Computed values

When neutral H in an interstitial position in 2H graphite (carbon) (relative to the pure elements, supercell of 36 atoms) is calculated with DFT-r2SCAN (remark: doubtful: it includes the strain energy of another functional's geometry), the formation energy is 1.48 eV.
We ran DFT-PBE on a neutral Ge-on-Sn antisite defect (next to 4 Ge) in ordered Sn₀.₂₅Ge₀.₆₂₅Si₀.₁₂₅ (R3m) (relative to the pure elements, supercell of 32 atoms) and found that its formation energy is -0.12 eV.
When a neutral Sr vacancy in SrGe2 (P-3m1) (27-atom cell, Ge-rich) is calculated with PET-OMAD-S (machine-learned potential), the formation energy is 0.73 eV.
When a neutral P-on-As antisite in Al2PAs (Cm) (under -3.6% of biaxial strain in the (11-20) plane ({110} on the underlying cubic axes), 36-atom cell, from the pure elements) is calculated with MACE-MPA-0 (machine-learned potential), the formation energy is -0.49 eV.
We ran LAK on neutral interstitial Se in ScCu₃Se₃ (R3̄) (relative to the pure elements, supercell of 28 atoms) (remark: doubtful: it includes the strain energy of another functional's geometry) and found that its formation energy is 3.38 eV.
We ran MS2 on a neutral Al-on-Si antisite defect in SrAlSi (P6̄m2) (relative to the pure elements, supercell of 24 atoms) (remark: doubtful: it includes the strain energy of another functional's geometry) and found that its formation energy is 0.28 eV.
We ran DFT-PBEsol on the neutral Zr vacancy in zirconium(IV) telluride (P3̄m1) (Zr-rich environment, 27 atoms per supercell) (remark: doubtful: it includes the strain energy of another functional's geometry) and found that its formation energy is 4.46 eV.
When a neutral S vacancy (next to 3 Sn) in TiSnS4 (P-3m1) (24-atom cell, from the pure elements) is calculated with DFT-PBEsol (remark: doubtful: it includes the strain energy of another functional's geometry), the formation energy is 1.62 eV.
When the neutral Au vacancy in Hf₂Au (I4/mmm) ((001) biaxial strain ε = -0.75%, 27-atom cell, Hf-rich limit) is calculated with DFT-r2SCAN, the formation energy is 0.93 eV.
When the neutral O vacancy (site 3 of 6) in ordered Zr₀.₇₅Hf₀.₂₅O₂ (Amm2) (relative to the pure elements, supercell of 24 atoms) is calculated with DFT-PBEsol, the formation energy is 6.00 eV.
We ran SevenNet-l3i5+D3(BJ) (machine-learned potential) on the neutral C vacancy (next to 3 Si and 1 Sn) in ordered Sn₀.₂Si₀.₈C (I4̄) (relative to the pure elements, supercell of 30 atoms) and found that its formation energy is 1.83 eV.
When a neutral S-on-Se antisite in Pb4SSeTe2 (Pmm2) (32-atom cell, from the pure elements) is calculated with r²SCAN+rVV10 (remark: doubtful: it includes the strain energy of another functional's geometry), the formation energy is 0.03 eV.
We ran PBE+D3 on the neutral S vacancy in LiGaSSe (P3m1) (relative to the pure elements, supercell of 36 atoms) (remark: doubtful: it includes the strain energy of another functional's geometry) and found that its formation energy is 2.50 eV.
When the neutral S vacancy (site 1 of 4) in WMo₃S₄Se₄ (P3m1) (relative to the pure elements, supercell of 36 atoms) is calculated with PBE+D3(BJ), the formation energy is 3.59 eV.
We ran WC on the neutral Sn vacancy (site 1 of 2) in ordered Sn₀.₂₅Ge₀.₁₂₅Si₀.₆₂₅ (R3m) (relative to the pure elements, supercell of 32 atoms) (remark: doubtful: it includes the strain energy of another functional's geometry) and found that its formation energy is 1.37 eV.
We ran optB88-vdW on a neutral Se-on-S antisite defect in HfSSe (P3m1) (relative to the pure elements, supercell of 27 atoms) (remark: doubtful: it includes the strain energy of another functional's geometry) and found that its formation energy is 0.69 eV.
When the neutral Si vacancy (next to 4 Ge) in ordered Ge₀.₃₇₅Si₀.₆₂₅ (Amm2) (Ge-rich environment, 32 atoms per supercell) is calculated with PET-MAD-S 1.6 (machine-learned potential), the formation energy is 3.01 eV.
When the neutral Li vacancy (site 1 of 2) in Li₃GaAl₂O₆ (C2/m) (relative to the pure elements, supercell of 36 atoms) is calculated with PBE+D3 (remark: doubtful: it includes the strain energy of another functional's geometry), the formation energy is 5.34 eV.
When the neutral Cd vacancy (site 5 of 5) in Cd₅Zn₂SSe₆ (R3m) (relative to the pure elements, supercell of 42 atoms) is calculated with DFT-PBE (remark: doubtful: it includes the strain energy of another functional's geometry), the formation energy is 2.93 eV.
We ran DFT-r2SCAN on the neutral Si vacancy (site 4 of 8) in ordered Ge₀.₂Si₀.₈ (Cm) (Ge-rich environment, 30 atoms per supercell) (remark: doubtful: it includes the strain energy of another functional's geometry) and found that its formation energy is 3.30 eV.
When a neutral Ba-on-Cd antisite defect (site 1 of 2) in BaSrCd₄As₄ (P3̄m1) (relative to the pure elements, supercell of 30 atoms) is calculated with PBEsol+D3(BJ) (remark: doubtful: it includes the strain energy of another functional's geometry), the formation energy is -1.06 eV.
When the neutral Na vacancy (site 2 of 2) in Na₅C₃N₆ (Im3̄m) (relative to the pure elements, supercell of 28 atoms) is calculated with MACE-MPA-0 (machine-learned potential), the formation energy is 2.62 eV.
When a neutral Be vacancy in BeBr2 (Ibam) (30-atom cell, Be-rich) is calculated with rev-vdW-DF2, the formation energy is 4.69 eV.
We ran PET-OMat-S (machine-learned potential) on the neutral Zr vacancy in rock-salt zirconium(III) nitride (N-rich environment, 54 atoms per supercell) and found that its formation energy is -0.95 eV.